Computed values

formula  space group  functional  E<sub>form</sub> [eV/atom]
Sr-Pt-In compound SrPtIn<sub>4</sub>  Cmcm, No. 63  DFT (r2SCAN)  -0.61
Lu2Au2Sn  P4/mbm  DFT (r2SCAN)  -0.86
MgBeAlCl7  R3  r2SCAN+rVV10  -1.85
ZnGeSbP  Pna21  r2SCAN+rVV10  -0.12
AlWO4  C2/m  DFT (r2SCAN)  -2.71
cesium niobium molybdenum nitride CsNbMoN<sub>4</sub>  P6<sub>3</sub>, No. 173  DFT (r2SCAN)  -0.73
Li-Pb compound Li<sub>3</sub>Pb<sub>4</sub>  P4/mmm, No. 123  DFT (r2SCAN)  -0.24
tantalum nitride Ta<sub>5</sub>N<sub>6</sub>  P6<sub>3</sub>/mcm, No. 193  DFT (r2SCAN)  -1.31
InBi2Cl  R3m  DFT (r2SCAN)  -0.42
rubidium calcium niobate (RbCa<sub>2</sub>Nb<sub>3</sub>O<sub>10</sub>)  P4/mmm, No. 123  DFT (r2SCAN)  -3.01
barium platinum gold germanide BaPt<sub>2</sub>AuGe  P4mm, No. 99  DFT (r2SCAN)  -0.67
strontium phosphide Sr<sub>3</sub>P<sub>14</sub>  P2<sub>1</sub>/c, No. 14  r2SCAN+rVV10  -0.57